First-principles data

Formula; Space group; Method; Mean Ir-site bond distance (CN = 12) [angstrom]
monoclinic Ir₃Ni₂; No. 12; DFT (r2SCAN); 2.628